Simulation summary

BN (boron nitride) in F-43m, no. 216, N vacancy, charge +2, spin 1/2, about Td symmetry, nucleus: B with 4 N at 1.55 to 1.57 Å, 2.57 Å from the atom with the most spin, mean of 12 alike; r2SCAN on HSE06 geometries (remark: the sign means little, as η is near 1); boron-11 quadrupole coupling constant (QCC) 0.36 MHz